{"compound": "YTe2", "space_group": "P4/nmm, tetragonal", "method": "PBEsol+SOC", "phonon-limited resistivity at 300 K [μΩ cm]": 30.0}